Relaxed structures from a DFT study of these cases:
- an O vacancy with 2 N in place of 2 O beside it near the interface of amorphous Al2O3 on β-Ga2O3(-201)
- an O vacancy near the interface of amorphous Al2O3 on β-Ga2O3(-201)

They can include metastable forms and reference structures, such as a clean host or a free molecule. Learned potentials proposed many of the starting structures, and made any amorphous part.

A periodic cell (Al48Ga60N2O159, charge +4), relaxed in r2SCAN:
269
Lattice="10.5862 0 0 0.3246 10.5813 0 0 0 25.3893" pbc="T T T"
Al 0.484 9.937 0.034
Ga 5.984 8.677 0.111
Ga 3.7 6.651 0.234
Ga 7.849 0.141 0.428
Ga 9.905 2.248 0.368
Ga 1.729 4.236 0.418
O 3.41 4.849 0.819
O 5.467 6.939 0.773
O 7.621 9.065 1.017
O 1.023 2.671 1.057
O 0.443 5.517 1.059
O 4.784 9.957 1.087
O 9.61 0.468 1.182
O 6.215 4.019 1.193
O 8.416 6.127 1.161
O 6.679 1.432 1.278
O 3.889 1.899 1.268
O 2.621 7.688 1.276
O 10.499 8.486 1.31
O 1.865 10.424 1.316
O 8.796 3.371 1.39
Ga 6.457 5.876 2.023
Ga 4.346 3.753 2.105
Ga 2.089 1.595 2.237
Ga 1.051 7.168 2.234
Ga 8.701 8.01 2.182
Ga 3.222 9.266 2.166
Ga 5.078 0.782 2.44
Ga 7.28 2.885 2.522
Ga 9.381 4.932 2.473
Ga 10.853 10.094 2.634
O 4.949 5.3 3.141
O 2.772 3.197 3.18
O 7.132 7.343 3.152
O 3.33 0.358 3.306
O 9.905 6.69 3.262
O 5.517 2.505 3.354
O 7.683 4.616 3.375
O 2.071 6.023 3.443
O 4.29 8.178 3.422
O 1.498 8.81 3.408
O 0.642 1.062 3.493
O 9.269 9.426 3.463
O 6.461 10.24 3.522
O 8.333 1.752 3.627
O 10.516 3.912 3.573
Ga 3.786 6.483 3.95
Ga 5.994 8.514 4.005
Ga 1.657 4.345 4.064
Ga 7.803 0.08 4.155
Ga 10.022 2.244 4.157
Ga 9.76 6.834 5.122
Ga 3.201 0.481 5.154
Ga 5.381 2.614 5.202
Ga 7.567 4.73 5.213
Ga 1.386 8.91 5.238
O 4.891 0.933 5.755
O 7.068 3.055 5.795
O 9.259 5.175 5.777
O 0.835 7.252 5.783
O 3.056 9.407 5.784
O 4.221 3.802 5.949
O 1.48 4.45 5.946
O 3.665 6.575 5.871
O 5.864 8.676 5.903
O 7.688 0.223 6.01
O 2.068 1.672 5.977
O 9.869 2.345 6.018
O 6.414 5.918 5.96
O 8.615 7.999 5.967
O 10.8 10.118 6.001
Ga 4.846 5.346 6.921
Ga 1.899 6.186 6.947
Ga 7.047 7.445 6.943
Ga 4.102 8.308 6.928
Ga 0.517 1.087 6.966
Ga 8.106 1.978 7.011
Ga 2.679 3.212 6.957
Ga 10.291 4.092 6.992
Ga 9.234 9.535 6.96
Ga 6.254 10.439 6.969
O 9.306 0.713 8.024
O 0.908 2.847 8.008
O 3.097 4.977 7.979
O 5.278 7.085 7.978
O 2.54 7.718 7.982
O 7.46 9.182 7.99
O 4.725 9.839 8.006
O 6.572 1.39 8.069
O 8.745 3.494 8.08
O 0.354 5.595 8.061
O 3.696 2.163 8.237
O 5.863 4.293 8.227
O 1.52 0.043 8.259
O 8.053 6.396 8.268
O 10.242 8.509 8.274
Ga 3.239 0.461 8.747
Ga 1.39 8.913 8.733
Ga 5.387 2.606 8.756
Ga 7.561 4.705 8.762
Ga 9.768 6.811 8.755
Ga 9.219 0.768 9.836
Ga 0.769 2.959 9.84
Ga 2.953 5.102 9.819
Ga 5.131 7.204 9.817
Ga 7.305 9.312 9.814
O 2.445 3.441 10.432
O 4.627 5.55 10.448
O 0.271 1.301 10.478
O 6.817 7.658 10.467
O 8.972 9.711 10.523
O 3.106 0.603 10.634
O 5.312 2.716 10.65
O 3.982 8.387 10.625
O 1.25 9.037 10.618
O 6.145 10.503 10.601
O 7.447 4.768 10.664
O 1.8 6.276 10.675
O 9.637 6.912 10.679
O 10.204 4.044 10.808
O 8.232 1.843 11.033
Ga 1.362 0.217 11.608
Ga 6.385 1.422 11.643
Ga 3.484 2.369 11.641
Ga 0.27 5.651 11.626
Ga 7.818 6.507 11.572
Ga 2.443 7.82 11.643
Ga 10.139 8.639 11.613
Ga 4.613 9.91 11.612
Ga 5.632 4.472 11.685
Ga 8.605 3.629 11.806
O 10.649 10.241 12.612
O 4.692 1.134 12.708
O 1.93 1.778 12.652
O 6.851 3.227 12.749
O 4.088 3.9 12.681
O 9.026 5.355 12.736
O 6.289 6.002 12.696
O 2.846 9.591 12.671
O 0.676 7.579 12.8
O 7.345 0.295 12.916
Ga 9.05 0.893 12.871
O 1.244 4.677 12.925
O 8.57 7.873 12.948
O 5.645 8.835 12.862
O 3.41 6.826 12.965
Ga 0.796 2.974 13.416
Ga 2.939 5.122 13.448
Ga 7.338 9.174 13.437
N 9.486 2.657 13.458
Ga 5.114 7.193 13.478
Al 9.105 6.396 14.136
Al 2.756 9.796 14.423
Al 4.647 1.169 14.484
Al 6.83 3.209 14.495
Al 0.621 7.828 14.615
N 8.863 2.637 14.799
O 10.656 6.209 15.016
O 4.4 10.154 14.958
O 1.264 0.357 15.134
O 8.788 1.138 15.111
O 6.233 1.68 15.098
O 5.812 4.459 15.246
O 2.169 8.35 15.227
O 3.64 2.345 15.346
O 1.078 3.058 15.273
O 2.964 5.147 15.275
O 7.211 9.363 15.282
O 7.942 6.691 15.391
O 5.276 7.306 15.35
O 9.916 8.889 15.405
Al 2.077 1.72 15.951
Al 6.391 6.034 15.975
Al 7.053 0.414 16.063
Al 4.078 3.942 16.131
Al 10.202 2.968 16.223
Al 5.444 8.958 16.229
Al 10.441 10.47 16.201
Al 1.448 5.306 16.439
Al 8.402 8.248 16.445
O 5.553 0.059 17.05
O 10.554 1.497 17.132
Al 2.268 8.424 17.055
O 10.512 4.385 17.182
O 8.646 10.47 17.227
O 1.449 6.881 17.333
O 3.893 9.069 17.309
O 2.593 4.22 17.414
O 6.731 8.118 17.39
O 0.967 9.62 17.441
O 6.837 5.368 17.536
O 2.57 1.088 17.553
O 5.013 3.63 17.686
O 9.306 7.271 17.708
Al 4.039 0.142 17.95
Al 1.001 0.569 18.323
Al 8.237 6.025 18.382
Al 6.664 3.806 18.625
Al 3.714 4.194 18.746
Al 0.31 7.471 18.744
Al 7.794 0.537 18.897
O 6.683 1.96 18.936
O 8.483 4.287 18.916
Al 10.239 4.184 18.95
Al 6.611 8.295 19.17
O 4.025 5.677 19.608
O 10.682 5.81 19.58
O 2.066 8.011 19.551
O 4.4 0.499 19.664
O 4.9 8.396 19.724
O 7.544 9.66 19.738
O 0.493 2.908 19.803
O 7.514 6.848 19.755
O 9.179 0.741 19.877
O 10.28 8.644 19.934
O 1.187 0.232 19.964
O 3.473 2.963 19.992
Al 3.537 7.272 20.143
Al 5.203 2.123 20.167
O 5.872 3.954 20.269
Al 1.937 3.086 20.832
Al 4.417 9.766 20.811
Al 10.534 1.304 20.949
Al 1.22 9.167 20.864
Al 9.064 9.622 20.931
Al 5.058 5.367 21.179
Al 0.334 5.844 21.343
Al 8.012 6.528 21.438
O 1.683 4.684 21.652
O 9.247 5.247 21.838
O 4.101 6.876 21.788
O 2.922 9.437 21.752
O 5.542 1.672 21.888
O 10.613 10.267 21.927
O 1.559 1.848 21.961
O 6.405 6.238 22.037
O 0.943 7.354 21.984
O 8.668 8.06 21.959
O 5.565 9.399 22.076
O 9.502 2.237 22.234
O 7.842 0.029 22.296
O 4.357 4.317 22.508
Al 6.19 0.152 22.734
Al 5.5 7.676 22.822
Al 8.905 3.748 22.924
Al 5.591 3.122 22.955
Al 2.738 4.777 23.11
Al 9.271 0.677 23.247
O 7.186 3.715 23.485
Al 3.124 9.43 23.563
Al 1.76 1.742 23.692
Al 1.034 7.376 23.731
Al 8.655 8.282 23.723
O 6.934 7.957 23.976
O 3.087 0.554 24.083
O 2.163 3.431 24.115
O 2.287 6.144 24.166
O 9.916 7.037 24.232
O 4.303 8.194 24.171
O 1.549 8.966 24.256
O 0.256 1.044 24.359
O 9.777 4.154 24.412
O 9.428 9.741 24.401
O 5.28 2.422 24.506
O 6.224 10.532 24.479
O 8.277 1.678 24.675
Al 4.496 0.931 25.196
Al 6.875 2.865 25.241
Al 9.623 5.664 25.304

A periodic cell (Al48Ga60N2O159, charge +3, net moment 1 μB), relaxed in r2SCAN:
269
Lattice="10.5862 0 0 0.3246 10.5813 0 0 0 25.3893" pbc="T T T"
Al 0.481 9.923 0.035
Ga 5.975 8.674 0.113
Ga 3.691 6.65 0.232
Ga 7.848 0.136 0.439
Ga 9.897 2.244 0.369
Ga 1.722 4.232 0.414
O 3.405 4.845 0.815
O 5.459 6.936 0.773
O 7.616 9.059 1.015
O 1.016 2.667 1.053
O 0.434 5.51 1.059
O 4.774 9.951 1.092
O 9.605 0.464 1.184
O 6.207 4.014 1.191
O 8.407 6.123 1.164
O 6.671 1.428 1.279
O 3.879 1.893 1.266
O 2.613 7.686 1.278
O 10.495 8.483 1.311
O 1.859 10.419 1.314
O 8.79 3.37 1.393
Ga 6.451 5.876 2.028
Ga 4.34 3.754 2.108
Ga 2.083 1.595 2.237
Ga 1.045 7.168 2.24
Ga 8.696 8.009 2.186
Ga 3.214 9.264 2.173
Ga 5.069 0.784 2.447
Ga 7.274 2.886 2.526
Ga 9.375 4.932 2.48
Ga 10.849 10.095 2.636
O 4.94 5.303 3.14
O 2.764 3.2 3.175
O 7.125 7.347 3.153
O 3.321 0.361 3.308
O 9.899 6.694 3.262
O 5.508 2.509 3.354
O 7.673 4.621 3.374
O 2.07 6.022 3.439
O 4.288 8.177 3.42
O 1.493 8.814 3.412
O 0.636 1.064 3.488
O 9.263 9.429 3.46
O 6.461 10.239 3.516
O 8.333 1.749 3.62
O 10.515 3.909 3.568
Ga 3.781 6.487 3.96
Ga 5.989 8.518 4.014
Ga 1.652 4.348 4.069
Ga 7.8 0.081 4.164
Ga 10.018 2.244 4.165
Ga 9.752 6.856 5.127
Ga 3.19 0.497 5.16
Ga 5.377 2.626 5.209
Ga 7.561 4.743 5.219
Ga 1.379 8.929 5.249
O 4.887 0.94 5.738
O 7.07 3.062 5.781
O 9.26 5.19 5.757
O 0.836 7.263 5.771
O 3.055 9.416 5.777
O 4.214 3.82 5.942
O 1.477 4.465 5.944
O 3.66 6.591 5.874
O 5.86 8.691 5.904
O 7.686 0.237 6.011
O 2.055 1.688 5.972
O 9.865 2.357 6.018
O 6.408 5.937 5.955
O 8.611 8.025 5.965
O 10.793 10.14 5.999
Ga 4.841 5.362 6.928
Ga 7.045 7.466 6.948
Ga 4.095 8.328 6.94
Ga 0.505 1.104 6.987
Ga 8.104 1.992 7.026
Ga 2.673 3.227 6.96
Ga 10.287 4.113 6.99
Ga 1.892 6.208 6.957
Ga 9.231 9.563 6.981
Ga 6.248 10.459 6.973
O 9.303 0.733 8.044
O 6.549 1.412 8.039
O 0.908 2.865 8.001
O 8.737 3.531 8.046
O 3.094 4.999 7.98
O 0.347 5.62 8.049
O 5.275 7.104 7.979
O 2.528 7.746 7.984
O 7.457 9.202 7.995
O 4.718 9.861 8.002
O 3.697 2.174 8.22
O 5.863 4.305 8.216
O 1.524 0.058 8.261
O 8.058 6.414 8.252
O 10.253 8.523 8.261
Ga 3.239 0.481 8.761
Ga 5.383 2.622 8.768
Ga 7.558 4.726 8.761
Ga 9.767 6.836 8.764
Ga 1.384 8.938 8.766
Ga 0.782 2.974 9.838
Ga 2.955 5.13 9.827
Ga 5.141 7.234 9.825
Ga 7.322 9.337 9.827
Ga 9.19 0.82 9.887
O 2.455 3.464 10.418
O 4.634 5.577 10.442
O 0.264 1.331 10.486
O 6.832 7.677 10.459
O 8.99 9.731 10.518
O 3.111 0.63 10.639
O 5.274 2.737 10.643
O 7.444 4.817 10.647
O 3.988 8.421 10.617
O 1.244 9.076 10.646
O 6.163 10.53 10.606
O 1.804 6.316 10.669
O 9.649 6.957 10.671
O 8.084 2.005 10.771
O 10.206 4.084 10.753
Ga 1.353 0.257 11.637
Ga 6.444 1.462 11.632
Ga 3.508 2.392 11.639
Ga 0.259 5.68 11.604
Ga 7.839 6.532 11.577
Ga 4.629 9.947 11.617
Ga 8.6 3.6 11.715
Ga 5.64 4.489 11.675
Ga 2.45 7.856 11.653
Ga 10.128 8.692 11.666
O 1.932 1.826 12.628
O 4.734 1.148 12.718
O 6.831 3.241 12.707
O 4.091 3.931 12.671
O 9.059 5.388 12.689
O 6.31 6.014 12.696
O 2.88 9.613 12.667
O 10.666 10.3 12.656
O 0.689 7.61 12.823
O 5.682 8.849 12.835
O 7.459 0.332 12.871
O 1.258 4.71 12.89
O 8.594 7.897 12.949
O 3.434 6.851 12.958
Ga 9.141 0.835 13.415
N 9.445 2.792 13.445
Ga 0.799 3.018 13.391
Ga 2.948 5.15 13.438
Ga 7.367 9.219 13.41
Ga 5.144 7.212 13.471
Al 9.142 6.34 14.152
Al 2.833 9.781 14.426
Al 4.748 1.174 14.501
Al 6.876 3.297 14.463
Al 0.661 7.79 14.644
N 8.869 3.239 14.661
O 4.493 10.137 14.94
O 10.711 6.147 15.013
O 1.392 0.359 15.096
O 6.365 1.704 15.08
O 8.899 0.756 15.235
O 1.07 3.026 15.248
O 5.782 4.476 15.245
O 2.219 8.331 15.223
O 3.705 2.343 15.339
O 2.953 5.135 15.263
O 5.291 7.309 15.341
O 7.236 9.321 15.272
O 7.959 6.635 15.392
O 9.948 8.745 15.493
Al 2.122 1.722 15.904
Al 7.19 0.379 16.027
Al 6.389 6.031 15.983
Al 10.145 2.919 16.146
Al 4.093 3.949 16.114
Al 5.485 8.972 16.201
Al 10.32 10.379 16.324
Al 1.416 5.279 16.412
Al 8.408 8.17 16.447
O 5.609 0.069 17.024
Al 2.29 8.414 17.044
O 10.532 1.478 17.143
O 10.506 4.324 17.161
O 1.451 6.87 17.323
O 3.918 9.081 17.297
O 8.625 10.356 17.342
O 2.589 4.215 17.398
O 6.728 8.075 17.384
O 0.998 9.611 17.446
O 2.607 1.111 17.532
O 6.827 5.34 17.543
O 5.005 3.611 17.694
O 9.299 7.208 17.729
Al 4.081 0.157 17.909
Al 1.044 0.585 18.279
Al 8.229 5.974 18.398
Al 6.649 3.775 18.628
Al 3.694 4.171 18.735
Al 0.308 7.433 18.737
Al 7.735 0.488 18.934
Al 10.235 4.136 18.914
O 8.474 4.243 18.923
O 6.654 1.934 18.964
Al 6.596 8.249 19.164
O 4.394 0.474 19.649
O 4.005 5.646 19.619
O 10.682 5.764 19.57
O 2.055 7.987 19.557
O 4.887 8.351 19.727
O 0.47 2.879 19.814
O 7.497 6.806 19.762
O 7.49 9.614 19.786
O 1.145 0.23 19.932
O 9.106 0.704 19.935
O 10.265 8.615 19.927
O 3.457 2.941 19.99
Al 5.184 2.103 20.169
Al 3.518 7.242 20.152
O 5.863 3.933 20.284
Al 1.921 3.056 20.83
Al 1.205 9.165 20.834
Al 4.41 9.738 20.789
Al 10.503 1.284 20.932
Al 9.047 9.597 20.935
Al 5.046 5.343 21.181
Al 0.32 5.807 21.332
Al 7.998 6.504 21.444
O 1.672 4.653 21.652
O 2.908 9.425 21.732
O 9.232 5.223 21.841
O 4.082 6.848 21.798
O 5.526 1.647 21.892
O 10.608 10.243 21.926
O 1.548 1.819 21.959
O 6.39 6.221 22.046
O 0.927 7.313 21.981
O 8.66 8.034 21.964
O 5.535 9.38 22.081
O 9.491 2.216 22.242
O 8.152 10.572 22.327
O 4.346 4.296 22.513
Al 6.171 0.127 22.737
Al 5.484 7.658 22.824
Al 8.893 3.728 22.925
Al 5.581 3.101 22.953
Al 2.726 4.762 23.107
Al 9.267 0.655 23.249
O 7.173 3.697 23.486
Al 3.11 9.414 23.546
Al 1.748 1.726 23.689
Al 1.017 7.356 23.723
Al 8.642 8.276 23.723
O 6.92 7.95 23.977
O 3.074 0.536 24.08
O 2.153 3.415 24.114
O 2.268 6.124 24.169
O 9.9 7.027 24.237
O 4.283 8.176 24.17
O 1.539 8.947 24.248
O 0.247 1.029 24.361
O 9.765 4.142 24.414
O 9.426 9.726 24.41
O 5.268 2.405 24.507
O 6.202 10.516 24.481
O 8.268 1.667 24.68
Al 4.478 0.917 25.198
Al 6.861 2.85 25.244
Al 9.612 5.652 25.308

A periodic cell (Al48Ga60N2O159, charge -1, net moment 1 μB), relaxed in r2SCAN:
269
Lattice="10.5862 0 0 0.3246 10.5813 0 0 0 25.3893" pbc="T T T"
Al 0.481 9.934 0.039
Ga 5.98 8.684 0.126
Ga 3.69 6.659 0.225
Ga 7.847 0.145 0.431
Ga 9.89 2.261 0.355
Ga 1.705 4.239 0.44
O 3.395 4.854 0.824
O 5.461 6.941 0.788
O 7.618 9.075 1.035
O 1 2.674 1.083
O 0.415 5.517 1.076
O 4.772 9.951 1.106
O 9.608 0.472 1.185
O 3.894 1.911 1.236
O 6.216 4.014 1.155
O 8.399 6.133 1.17
O 6.658 1.432 1.262
O 2.619 7.693 1.289
O 10.502 8.492 1.319
O 1.862 10.429 1.318
O 8.827 3.389 1.42
Ga 6.467 5.883 2.03
Ga 4.351 3.76 2.095
Ga 2.087 1.602 2.235
Ga 8.701 8.024 2.194
Ga 3.224 9.273 2.179
Ga 1.052 7.186 2.26
Ga 5.076 0.79 2.426
Ga 7.279 2.897 2.485
Ga 9.389 4.947 2.495
Ga 10.852 10.111 2.64
O 4.949 5.309 3.131
O 2.774 3.209 3.164
O 7.129 7.362 3.159
O 3.324 0.385 3.3
O 5.512 2.525 3.337
O 9.903 6.716 3.267
O 7.669 4.639 3.364
O 2.09 6.023 3.426
O 4.302 8.18 3.416
O 1.499 8.833 3.415
O 0.637 1.08 3.487
O 9.265 9.447 3.456
O 6.468 10.247 3.505
O 8.338 1.758 3.592
O 10.538 3.923 3.568
Ga 3.796 6.492 3.976
Ga 5.996 8.531 4.032
Ga 1.673 4.354 4.084
Ga 7.801 0.099 4.167
Ga 10.017 2.263 4.16
Ga 9.754 6.888 5.147
Ga 3.191 0.527 5.166
Ga 5.378 2.651 5.206
Ga 7.559 4.773 5.223
Ga 1.379 8.961 5.264
O 4.9 0.954 5.704
O 7.082 3.078 5.74
O 9.272 5.204 5.717
O 0.86 7.274 5.728
O 3.073 9.43 5.74
O 4.226 3.849 5.943
O 1.503 4.491 5.94
O 6.405 5.967 5.949
O 3.673 6.605 5.872
O 5.861 8.706 5.905
O 7.682 0.26 5.999
O 2.059 1.726 5.963
O 9.87 2.397 5.999
O 8.599 8.058 5.95
O 10.783 10.179 5.97
Ga 0.495 1.145 6.997
Ga 8.1 2.035 7.028
Ga 2.682 3.257 6.995
Ga 10.287 4.149 6.998
Ga 4.86 5.378 6.973
Ga 1.904 6.235 6.966
Ga 7.052 7.486 6.986
Ga 4.099 8.352 6.951
Ga 9.225 9.598 7
Ga 6.25 10.486 6.985
O 2.522 7.79 7.945
O 9.309 0.786 8.005
O 6.536 1.452 7.997
O 0.916 2.908 7.995
O 8.727 3.58 8.011
O 3.114 5.028 7.998
O 0.347 5.671 7.992
O 5.275 7.123 7.988
O 7.45 9.229 7.994
O 4.702 9.899 7.97
O 1.537 0.065 8.2
O 3.735 2.188 8.2
O 5.909 4.311 8.222
O 8.085 6.404 8.221
O 10.277 8.517 8.186
Ga 3.229 0.513 8.768
Ga 5.408 2.643 8.829
Ga 9.776 6.854 8.798
Ga 1.376 8.966 8.776
Ga 7.585 4.747 8.866
Ga 9.159 0.936 9.875
Ga 0.761 3.071 9.865
Ga 2.993 5.152 9.883
Ga 5.167 7.243 9.868
Ga 7.327 9.385 9.87
O 0.273 1.385 10.409
O 2.478 3.467 10.385
O 6.861 7.69 10.414
O 9.036 9.809 10.373
O 4.685 5.576 10.459
O 5.826 0.019 10.574
O 3.074 0.641 10.612
O 7.987 2.144 10.598
O 10.186 4.274 10.6
O 1.824 6.35 10.646
O 9.672 7.025 10.644
O 3.994 8.445 10.604
O 1.246 9.098 10.619
O 5.265 2.779 10.676
O 7.467 4.886 10.724
Ga 1.325 0.305 11.636
Ga 4.623 10.001 11.606
Ga 6.458 1.559 11.685
Ga 3.49 2.425 11.673
Ga 8.661 3.633 11.728
Ga 0.244 5.776 11.673
Ga 7.877 6.652 11.716
Ga 2.435 7.886 11.654
Ga 10.069 8.758 11.661
Ga 5.702 4.516 11.809
O 1.943 1.836 12.65
O 10.688 10.302 12.601
O 4.656 1.143 12.673
O 4.082 3.966 12.669
O 9.126 5.529 12.744
O 6.309 6.101 12.728
O 8.516 8.2 12.655
O 2.851 9.611 12.654
O 7.521 0.419 12.752
O 6.849 3.276 12.824
O 1.288 4.698 12.841
O 0.683 7.553 12.781
O 5.675 8.936 12.819
O 3.446 6.866 12.947
N 9.526 2.759 13.133
Ga 9.204 0.967 13.315
Ga 0.726 3.026 13.396
Ga 7.363 9.377 13.419
Ga 2.939 5.168 13.453
Ga 5.139 7.31 13.464
Al 2.765 9.689 14.419
Al 4.615 1.146 14.468
Al 9.105 5.521 14.536
Al 0.549 7.608 14.593
Al 6.973 3.219 14.736
O 6.239 1.575 14.862
O 4.411 10.097 14.928
O 9.075 0.726 15.129
O 10.76 5.942 15.108
O 1.299 0.209 15.17
O 5.66 4.452 15.214
O 2.149 8.201 15.156
O 3.538 2.278 15.347
O 0.806 2.911 15.277
O 2.887 5.05 15.263
O 7.997 6.687 15.317
O 5.327 7.356 15.317
O 7.27 9.435 15.265
O 9.988 8.677 15.451
Al 6.409 6.005 15.833
Al 7.357 0.701 16.027
Al 1.916 1.679 15.979
Al 4.067 3.877 16.079
Al 10.502 10.304 16.145
Al 5.57 9.049 16.174
Al 9.806 2.724 16.292
N 7.915 2.686 16.423
Al 1.383 5.148 16.438
Al 8.421 8.248 16.392
O 5.606 0.118 17.037
Al 2.338 8.288 16.955
O 0.062 1.332 17.155
O 10.537 4.187 17.21
O 3.932 9.027 17.273
O 8.676 10.313 17.286
O 2.667 4.177 17.428
O 6.844 5.342 17.398
O 1.503 6.769 17.354
O 6.76 8.125 17.37
O 1.026 9.421 17.468
O 2.59 1.02 17.55
O 5.092 3.502 17.652
O 9.293 7.198 17.715
Al 4.088 0.128 17.901
Al 6.993 3.462 17.877
Al 1.069 0.396 18.279
Al 8.16 5.971 18.346
Al 3.83 4.125 18.711
Al 0.316 7.431 18.678
Al 7.781 0.465 18.858
Al 10.211 4.142 18.93
O 8.46 4.281 18.911
O 6.714 1.932 19.022
Al 6.618 8.27 19.126
O 4.41 0.455 19.649
O 10.711 5.764 19.572
O 2.105 7.904 19.646
O 4.189 5.567 19.664
O 7.472 6.807 19.742
O 4.919 8.348 19.73
O 7.528 9.612 19.779
O 9.126 0.669 19.936
O 0.449 2.891 19.873
O 10.302 8.584 19.936
O 1.162 0.175 19.955
O 3.51 2.947 19.993
Al 3.613 7.178 20.124
Al 5.3 2.08 20.203
Al 1.955 3.067 20.802
Al 4.429 9.735 20.794
Al 10.529 1.276 20.905
O 5.856 3.716 20.947
Al 1.241 9.102 20.852
Al 9.07 9.588 20.9
Al 5.051 5.29 21.325
Al 0.344 5.824 21.312
Al 7.998 6.486 21.401
O 1.682 4.658 21.669
O 9.255 5.228 21.843
O 4.099 6.85 21.811
O 2.928 9.438 21.769
O 5.468 1.468 21.922
O 8.665 8.014 21.946
O 10.623 10.233 21.94
O 1.586 1.828 21.951
O 0.917 7.322 22.02
O 6.42 6.229 22.09
O 5.545 9.318 22.096
O 9.507 2.201 22.253
O 8.166 10.521 22.357
Al 6.176 0.063 22.747
Al 5.633 3.118 22.734
O 4.309 4.386 22.743
Al 5.491 7.636 22.829
Al 8.906 3.731 22.903
Al 9.285 0.636 23.23
Al 2.673 4.754 23.163
O 7.206 3.693 23.489
Al 3.117 9.407 23.557
Al 1.751 1.72 23.674
Al 0.993 7.364 23.75
Al 8.638 8.288 23.691
O 6.927 7.959 24
O 3.067 0.529 24.101
O 2.079 3.405 24.151
O 2.212 6.122 24.22
O 4.277 8.153 24.195
O 9.879 7.034 24.257
O 1.544 8.946 24.273
O 0.255 1.026 24.367
O 5.284 2.401 24.385
O 9.765 4.14 24.419
O 9.436 9.719 24.422
O 6.205 10.492 24.503
O 8.273 1.667 24.689
Al 4.5 0.965 25.148
Al 6.823 2.873 25.143
Al 9.595 5.65 25.312
